GAM run on Ca5SrZn6 [C2/m, #12], neutral Zn-site vacancy (next to 7 Ca, 1 Sr and 6 Zn), vs. pure elements, 36 atoms/cell (remark: doubtful: it includes the strain energy of another functional's geometry) finished: formation energy E_f = 0.99 eV
HSE run on Mg14InGa [P4/mmm], neutral Mg vacancy (site 3 of 5), 64-atom cell, from the pure elements (remark: doubtful: it includes the strain energy of another functional's geometry) finished: formation energy E_f = 0.51 eV
PET-OMat-S (machine-learned potential) run on BiSc4SeTe2 [P2/m, #10], neutral B interstitial, vs. pure elements, 32 atoms/cell finished: formation energy E_f = 2.01 eV
vdW-DF3-opt1 run on Ge7S2Te5 [Cm, #8], neutral Ge-site vacancy (site 1 of 7), vs. pure elements, 56 atoms/cell (remark: doubtful: it includes the strain energy of another functional's geometry) finished: formation energy E_f = 0.77 eV
r2SCAN+D3(BJ)-ATM+SOC run on GaGeLaZn2 [P4/nmm, #129], neutral Ga-site vacancy, vs. pure elements, 40 atoms/cell finished: formation energy E_f = 1.39 eV
PET-MAD-S 1.6 (machine-learned potential) run on HfAuAl [P31m], neutral Al-on-Hf antisite, 27-atom cell, from the pure elements finished: formation energy E_f = 0.95 eV
r²SCAN run on portlandite (CaH2O2), neutral Ca-site vacancy, vs. pure elements, 45 atoms/cell (remark: doubtful: it includes the strain energy of another functional's geometry) finished: formation energy E_f = 11.03 eV
r²SCAN run on Ag2Cu3NiSn2 [Pmm2, #25], neutral antisite Cu on the Sn sublattice (site 1 of 2), vs. pure elements, 32 atoms/cell finished: formation energy E_f = 0.47 eV
HSE run on Pb7SSe2Te4 [P1, #1], neutral Pb interstitial, vs. pure elements, 28 atoms/cell (remark: doubtful: it includes the strain energy of another functional's geometry) finished: formation energy E_f = 2.72 eV
r2SCAN+SOC run on AgIn2Sr [Cmcm, #63], neutral Sr-site vacancy, vs. pure elements, 32 atoms/cell (remark: doubtful: it includes the strain energy of another functional's geometry) finished: formation energy E_f = 2.38 eV
r²SCAN run on Al2CuPt3 [P4/mmm, #123], neutral Cu-site vacancy, vs. pure elements, 24 atoms/cell finished: formation energy E_f = 0.83 eV
HSE run on Ge2NiZr [P4/nmm, #129], neutral Zr-site vacancy, vs. pure elements, 32 atoms/cell (remark: doubtful: it includes the strain energy of another functional's geometry) finished: formation energy E_f = 4.13 eV
HSE run on FeRbSe2 [C2/c, #15], neutral Se-site vacancy, vs. pure elements, 32 atoms/cell (remark: doubtful: it includes the strain energy of another functional's geometry) finished: formation energy E_f = 1.28 eV
MACE-MPA-0 (machine-learned potential) run on kagome metal potassium vanadium antimonide, neutral Sb-site vacancy (3-fold site), vs. pure elements, 27 atoms/cell finished: formation energy E_f = 1.16 eV
GGA-PBEsol run on Cd6S2Se3Te [P3m1, #156], neutral Se interstitial, vs. pure elements, 48 atoms/cell finished: formation energy E_f = 1.40 eV
r²SCAN run on Ta2MoGe2Si4 [C2], neutral Si vacancy (next to 3 Mo, 5 Si and 2 Ta), 27-atom cell, from the pure elements finished: formation energy E_f = 1.69 eV